DFT results

## cubic perovskite cesium calcium fluoride
r2SCAN results
effective mass of electrons: 0.45 m₀

## GaAlO3 (R-3), +2.4% uniaxial strain along [0001]
PBE results
effective mass of electrons: 0.31 m₀

## CaZnO2 (I41/amd)
PBE+D3(BJ) results
effective mass of electrons: 0.34 m₀

## SnGe7Se8 (Cm)
r2SCAN results
effective mass of electrons: 0.23 m₀

## GeSi2O6 (C2), +1.5% biaxial strain in the (100) plane, other dimensions held
LDA results
effective mass of electrons: 0.56 m₀

## octalithium plumbate (R-3), [1-100]–[0001] shear strain: +6.75%
GLLB-SC results
effective mass of electrons: 0.86 m₀

## CdZnSnO4 (Imma)
PBEsol results
effective mass of electrons: 0.18 m₀

## KSrHfBiO6 (F-43m), biaxial ε∥ = +2.25%, (001) plane
PBEsol results
remark: doubtful
effective mass of electrons: 0.35 m₀

## ordered W0.25Mo0.75S2 (P-6m2), uniaxially strained by -1.5% along [11-20]
LDA results
remark: doubtful
effective mass of electrons: 0.56 m₀

## ordered Hf0.75Zr0.25O2 (Pmm2), (010)-plane biaxial strain: +3%, cell clamped out of plane
PBEsol results
remark: doubtful: the result may have an error that comes from the set-up or the analysis
effective mass of electrons: 0.90 m₀

## YScAl2N4 (C2/m)
WC results
remark: doubtful
effective mass of electrons: 0.33 m₀

## rutile tin dioxide (P4_2/mnm), pressure: 12 GPa
GLLB-SC results
effective mass of electrons: 0.27 m₀
observed: SnO2 (P42/mnm) at ambient pressure: electron mass = 0.3 m_e (density-of-states)

## Ba2ScTaO6 (Pmm2), +3% uniaxial strain along [100]
rSCAN results
remark: doubtful
effective mass of electrons: 0.54 m₀

## W3MoSe4Te4 (Pmm2), +2% uniaxial strain along [001], other dimensions held
PBEsol results
remark: doubtful
effective mass of electrons: 0.47 m₀

## Sb2Se2Te (R-3m), (0001)-plane biaxial strain: +3%, cell clamped out of plane
PBE+D3(BJ) results
remark: doubtful: the gap is so narrow that the bands may be inverted
effective mass of electrons: 0.12 m₀

## potassium aluminum molybdate (P-3m1), biaxial ε∥ = +2.4%, (0001) plane
PBE results
remark: doubtful
effective mass of electrons: 4.15 m₀

## ordered YTa0.5Nb0.5O4 (C2), (010)-plane biaxial strain: +2.4%, cell clamped out of plane
PBEsol results
remark: doubtful
effective mass of electrons: 3.48 m₀

## ZrTi2S6, sheet
r²SCAN+rVV10 results
remark: doubtful
effective mass of electrons: 0.51 m₀

## SnSi5 (P21/m), +1% biaxial strain in the (001) plane
WC results
remark: doubtful: the gap is so narrow that the bands may be inverted
effective mass of electrons: 0.33 m₀

## ordered Sn0.5Si0.5Se2 (C2), biaxial ε∥ = -3%, (010) plane
PBEsol results
effective mass of electrons: 0.33 m₀

## BaSrTi2O6 (Fm-3m), -4.5% uniaxial strain along [111]
PBEsol results
effective mass of electrons: 0.52 m₀

## AlF3 (Pm-3m), -2% biaxial strain in the (001) plane
r2SCAN results
effective mass of electrons: 0.57 m₀

## TlBiBr4 (Cmmm)
GLLB-SC results
effective mass of electrons: 0.47 m₀

## Cs4SnS4 (P-43m)
PW91 results
effective mass of electrons: 0.45 m₀